Computed values

r²SCAN shifted to the HSE06 gap predicts that cubic Rb4TlZn3F12 (space group No. 229) has a direct absorption at 589 nm of 0.00 per μm and an efficiency of an ideal solar cell 0.5 μm thick by direct absorption of 14.7 %. r²SCAN+rVV10 shifted to the HSE06 gap predicts that cubic Cs2LiAsI6 (space group No. 225) has a direct absorption at 589 nm of 0.00 per μm and an efficiency of an ideal solar cell 0.5 μm thick by direct absorption of 10.6 %. r²SCAN+rVV10 shifted to the HSE06 gap predicts that vacancy-ordered double perovskite cesium hexabromopalladate(IV) has a direct absorption at 589 nm of 3.8 per μm and an efficiency of an ideal solar cell 0.5 μm thick by direct absorption of 14.8 %. r²SCAN+U+rVV10 shifted to the HSE06 gap gives Tl2MnCl6 (space group Fm-3m) a direct absorption at 589 nm of 0.92 per μm and an efficiency of an ideal solar cell 0.5 μm thick by direct absorption of 15.5 %. r²SCAN shifted to the HSE06 gap predicts that Al8SbAs7 (space group F-43m) has a direct absorption at 589 nm of 0.23 per μm and an efficiency of an ideal solar cell 0.5 μm thick by direct absorption of 11.3 %. r²SCAN shifted to the HSE06 gap predicts that BaCuP (space group P213) has a direct absorption at 589 nm of 24 per μm and an efficiency of an ideal solar cell 0.5 μm thick by direct absorption of 23.4 %. r²SCAN shifted to the HSE06 gap predicts that cubic Cs3Re4O4(PO4)3 (space group No. 215) has a direct absorption at 589 nm of 2.9 per μm and an efficiency of an ideal solar cell 0.5 μm thick by direct absorption of 17.8 %. r²SCAN+rVV10 shifted to the HSE06 gap predicts that NdPdBi (space group F-43m) has a direct absorption at 589 nm of 50 per μm and an efficiency of an ideal solar cell 0.5 μm thick by direct absorption of 5.4 %. r²SCAN+U shifted to the HSE06 gap predicts that cubic Ba2NiIrO6 (space group No. 225) has a direct absorption at 589 nm of 3.7 per μm and an efficiency of an ideal solar cell 0.5 μm thick by direct absorption of 20.0 %. r²SCAN+rVV10 shifted to the HSE06 gap gives cubic Ca3AsBr3 (space group No. 221) a direct absorption at 589 nm of 0.00 per μm and an efficiency of an ideal solar cell 0.5 μm thick by direct absorption of 12.4 %. r²SCAN+rVV10 shifted to the HSE06 gap gives TlCl (space group Pm-3m) a direct absorption at 589 nm of 0.00 per μm and an efficiency of an ideal solar cell 0.5 μm thick by direct absorption of 7.7 %. r²SCAN+U shifted to the HSE06 gap predicts that cubic Sr2FeOsO6 (space group No. 225) has a direct absorption at 589 nm of 0.00 per μm and an efficiency of an ideal solar cell 0.5 μm thick by direct absorption of 14.9 %.